Simulation summary

| Compound | Symmetry | System | Method | Maximum change in position of a host atom [Å] |
|---|---|---|---|---|
| Ba$_{2}$YZrO$_{6}$ | No. 12 | Zr$_{Ba}^{0}$, calculated in a cell of 30 atoms | r2SCAN | 1.042 |
| In4As3Sb | Pmm2 | neutral F interstitial, 32-atom cell | r2SCAN | 0.242 |
| MgCo | No. 227 | Co$_{i}^{0}$, calculated in a cell of 24 atoms | r2SCAN | 0.164 |
| NiAu2Zn | P4/mmm | neutral N interstitial, 32-atom cell | r2SCAN | 0.501 |
| InAl3B2P6 | P1 | neutral P vacancy (site 1 of 6), 24-atom cell | r2SCAN | 0.518 |
| Au$_{8}$In$_{3}$ | No. 12 | Ne$_{i}^{0}$, calculated in a cell of 33 atoms | r2SCAN | 0.699 |
| Pt2Pd9Ag | P4/mmm | neutral O interstitial, 24-atom cell | r2SCAN | 0.203 |
| SrZnGa | Imm2 | neutral Ar interstitial, 24-atom cell | r2SCAN | 0.451 |
| K$_{3}$Cu$_{3}$As$_{2}$ | No. 166 | Va$_{Cu}^{0}$, calculated in a cell of 32 atoms | r2SCAN | 0.207 |
| BaGdCl$_{5}$ | No. 15 | Gd$_{i}^{0}$, calculated in a cell of 28 atoms | PBEsol | 1.466 |
| Ag$_{14}$GaGe | No. 38 | O$_{i}^{0}$, calculated in a cell of 32 atoms | r2SCAN | 0.483 |
| ordered In$_{0.75}$Al$_{0.25}$P$_{0.75}$Sb$_{0.25}$ | No. 6 | Sb$_{i}^{0}$, calculated in a cell of 32 atoms | r2SCAN | 1.751 |
| Ba$_{2}$Sr$_{2}$Pd | No. 123 | N$_{i}^{0}$, calculated in a cell of 30 atoms | r2SCAN | 0.557 |
| RbMg$_{4}$Sb$_{3}$ | No. 166 | Rb$_{i}^{0}$, calculated in a cell of 32 atoms | r2SCAN | 0.282 |
| CaPt$_{2}$ | No. 194 | B$_{i}^{0}$, calculated in a cell of 36 atoms | r2SCAN | 0.354 |
| monoclinic potassium lutetium double tungstate | - | Lu$_{i}^{0}$, calculated in a cell of 48 atoms | r2SCAN | 0.744 |
| Mg$_{3}$Y$_{2}$Si$_{3}$N$_{8}$ | No. 6 | Va$_{N}^{0}$ (site 1 of 6), calculated in a cell of 32 atoms | r2SCAN | 0.245 |
| ordered Sr$_{0.5}$Ca$_{0.5}$HfO$_{3}$ | No. 44 | H$_{i}^{0}$, calculated in a cell of 30 atoms | r2SCAN | 0.341 |
| CeC$_{3}$O$_{6}$H$_{3}$ | No. 160 | H$_{i}^{0}$, calculated in a cell of 26 atoms | PBEsol | 0.298 |
| ordered W$_{0.375}$Mo$_{0.625}$ | No. 99 | H$_{i}^{0}$, calculated in a cell of 32 atoms | r2SCAN | 0.072 |
| Mg$_{6}$Ag$_{5}$Sn | No. 12 | Va$_{Mg}^{0}$ (14-fold site), calculated in a cell of 24 atoms | r2SCAN | 0.413 |
| ScCu$_{4}$Ga$_{3}$O$_{8}$ | No. 10 | Cu$_{i}^{0}$, calculated in a cell of 32 atoms | r2SCAN | 0.305 |
| In2GaAlP4 | Amm2 | neutral Ga interstitial, 32-atom cell | r2SCAN | 0.126 |
| In$_{3}$N$_{2}$P | No. 1 | In$_{i}^{0}$, calculated in a cell of 24 atoms | r2SCAN | 0.264 |